CsKAl2Pb2 (space group P4mm, No. 99) (in the CsKIn2Pb2 lattice) was studied in AM05 (remark: doubtful), where its DOS near EF (about ±0.2 eV) equals 0.363 states/eV per atom.

EuVNiAs2 (space group I-4m2, No. 119) was studied in N12, where its DOS near EF (about ±0.2 eV) equals 0.729 states/eV per atom, its near-EF spin polarization equals 47.94 % and its max. atomic spin moment ms equals 6.615 μ_B.

LaAu2Pt3 (space group Cmmm, No. 65) was studied in r2SCAN, where its DOS near EF (about ±0.2 eV) equals 0.494 states/eV per atom, its direction-averaged ωp equals 4.577 eV and its bulk resistivity × MFP, directional mean equals 14.30 10⁻¹⁶ Ω m².

Within LDA, Mo3S3Se2Te (space group P3m1) is found to have a DOS near EF (about ±0.2 eV) of 0.420 states/eV per atom.

Within optB86b-vdW, LaPdGa2Si (space group Imm2, No. 44) is found to have a DOS near EF (about ±0.2 eV) of 0.265 states/eV per atom.

InGa2 (space group I4/mmm) was studied in r2SCAN+SOC, where its DOS near EF (about ±0.2 eV) equals 0.354 states/eV per atom and its average vF equals 12.19 10⁵ m/s.

Zr3Pt2LiZn3 (space group P-62m, No. 189) (in the Zr3Pt2PdZn3 lattice) was studied in OFR2, where its DOS near EF (about ±0.2 eV) equals 0.569 states/eV per atom.

Within PBEsol, Mo2TiSi3 (space group Amm2) (+1.5% uniaxial strain along [010], other dimensions held) is found to have a DOS near EF (about ±0.2 eV) of 0.168 states/eV per atom, an E_strain of 3.545 meV per atom and an applied uniaxial stress (σ > 0 for tension) of 5.254 GPa.

Within r2SCAN, Sc2RuIr (space group P4/mmm, No. 123) (in the Sc2RuNi lattice) (remark: doubtful) is found to have a DOS near EF (about ±0.2 eV) of 0.344 states/eV per atom.

Lu2RuAgC (space group P4/mmm, No. 123) was studied in PBEsol+SOC, where its DOS near EF (about ±0.2 eV) equals 0.484 states/eV per atom.

Pd5In (space group P4/mmm, No. 123) was studied in r2SCAN, where its DOS near EF (about ±0.2 eV) equals 0.894 states/eV per atom, its direction-averaged ωp equals 5.206 eV, its in-plane Drude plasma frequency equals 5.151 eV, its c-axis unscreened plasma energy equals 5.315 eV, its bulk resistivity × MFP, directional mean equals 9.190 10⁻¹⁶ Ω m² and its bulk resistivity × MFP, basal plane equals 8.567 10⁻¹⁶ Ω m².

Mn4Pd3Ni (space group P4/mmm, No. 123) was studied in PBEsol, where its DOS near EF (about ±0.2 eV) equals 0.476 states/eV per atom, its near-EF spin polarization equals -36.53 %, its Hill-averaged shear modulus GH equals 59.46 GPa, its VRH Young's modulus equals 158.4 GPa, its elastic constant C11 equals 209.4 GPa and its elastic constant C12 equals 107.8 GPa.

Zr2Co2Cu (space group Immm, No. 71) was studied in vdW-DF3-opt2, where its DOS near EF (about ±0.2 eV) equals 0.920 states/eV per atom.

ScCu2 (space group P6/mmm) (on the lattice of ScZn2) was studied in rSCAN, where its DOS near EF (about ±0.2 eV) equals 0.701 states/eV per atom and its average vF equals 4.525 10⁵ m/s.

Within r2SCAN, Sc6Al2O (space group Fm-3m, No. 225) is found to have a DOS near EF (about ±0.2 eV) of 1.009 states/eV per atom.

Within PBEsol, GaAl3N3As (space group Amm2) (on the lattice of GaAl3N3P) is found to have a DOS near EF (about ±0.2 eV) of 0.092 states/eV per atom.